beta-Si3N4, Ta_{Si}, q = +1, defect density 1×10²⁰ cm⁻³, without phonon-carrier scattering
functional: r2SCAN + T-matrix and Boltzmann transport
remark: this method missed its lab check on dopants that give free carriers; the defect's scattering is probably a little low; this method makes the pure crystal's conductivity far too high
average inverse phonon lifetime due to defects at 2 THz: 12 ns⁻¹
average inverse phonon lifetime due to defects at 3 THz: 340 ns⁻¹
average inverse phonon lifetime due to defects at 4 THz: 490 ns⁻¹
average inverse phonon lifetime due to defects at 6 THz: 120 ns⁻¹
average inverse phonon lifetime due to defects at 8 THz: 120 ns⁻¹
average inverse phonon lifetime due to defects at 12 THz: 110 ns⁻¹

ZnSe, Be_{Zn}, neutral defects at 1e20 cm⁻³
functional: r2SCAN + T-matrix and Boltzmann transport
remark: this method missed its lab check; a lower structure may have been missed; this charge state may not be the stable one
average inverse phonon lifetime due to defects at 0.5 THz: 0.023 ns⁻¹
average inverse phonon lifetime due to defects at 1 THz: 0.52 ns⁻¹
average inverse phonon lifetime due to defects at 1.5 THz: 4.0 ns⁻¹
average inverse phonon lifetime due to defects at 2 THz: 18 ns⁻¹
average inverse phonon lifetime due to defects at 3 THz: 58 ns⁻¹

4H-SiC (P63mc), Cl_{C}, polytype 4H, site C_h, q = +3, N_def = 1E20 cm^-3, carrier scattering excluded
functional: HSE06 (partly with r2SCAN force constants) + T-matrix and Boltzmann transport
remark: the same calculation in r2SCAN missed its lab check on dopants that give free carriers; the defect's scattering is probably a little low; from a small supercell, whose images affect the defect strongly
average inverse phonon lifetime due to defects at 2 THz: 0.19 ns⁻¹
average inverse phonon lifetime due to defects at 3 THz: 1.1 ns⁻¹
average inverse phonon lifetime due to defects at 4 THz: 4.5 ns⁻¹
average inverse phonon lifetime due to defects at 6 THz: 94 ns⁻¹
average inverse phonon lifetime due to defects at 8 THz: 160 ns⁻¹
average inverse phonon lifetime due to defects at 12 THz: 96 ns⁻¹

zinc-blende AlAs (F-43m), Fe on Al's site, neutral, 5 unpaired electrons, 1e20 defects/cm³
functional: PBEsol (partly with r2SCAN force constants) + T-matrix and Boltzmann transport
remark: the same calculation in r2SCAN missed its lab check; leaves out scattering by the defect's spin or reorientation
average inverse phonon lifetime due to defects at 0.5 THz: 0.019 ns⁻¹
average inverse phonon lifetime due to defects at 1 THz: 0.37 ns⁻¹
average inverse phonon lifetime due to defects at 1.5 THz: 2.5 ns⁻¹
average inverse phonon lifetime due to defects at 2 THz: 18 ns⁻¹
average inverse phonon lifetime due to defects at 3 THz: 42 ns⁻¹
average inverse phonon lifetime due to defects at 4 THz: 42 ns⁻¹